Computed values

PBEsol run on cobalt metal [P6_3/mmc], [0001] step on the (10-10) surface, average over 9-fold coordinated Co atoms (cutoff 2.92 Å) on the unreconstructed (3-1-20) vicinal surface, monolayer-high steps, 6.1 Å wide terraces with closely spaced top two planes, edge termination second lowest in PBEsol energy, with 5-fold coordinated Co as its least coordinated atom finished: outward displacement from the bulk position normal to the vicinal surface = 0.00 Å, mean bond-length relaxation (d − d_bulk)/d_bulk = -0.9 %, mean energy of the filled d states (E_F set to zero) = -2.08 eV, site-resolved magnetic moment = 1.69 Bohr magnetons
r2SCAN run on TiSi2 [P6222], (01-12) surface, C40 structure, 15.3 Å slab, relaxed in the 1×1 cell, cut between atomic planes 0.44 Å apart, with 1 Si per cell outermost on one side and 2 Si per cell on the other, on the side cut with 2 Si per cell outermost, for the outermost Si atom (remark: r2SCAN probably overstates the clean faces' magnetism) finished: outward relaxation relative to the bulk-terminated position = -0.09 Å, magnitude of the lateral shift from the unrelaxed bulk position = 0.25 Å, partial charge from Bader analysis = -0.57 e, closest Si–Si separation = 2.44 Å
PBEsol run on Pt [Fm-3m], open step along [11-2] on the (111) surface, unreconstructed, one layer high, from the vicinal (243) surface with terraces 8.3 Å wide, mean over the Pt atoms with 9 neighbours within 3.32 Å finished: outward displacement from the bulk position normal to the vicinal surface = 0.01 Å, mean bond-length relaxation (d − d_bulk)/d_bulk = -0.8 %, mean energy of the filled d states (E_F set to zero) = -2.84 eV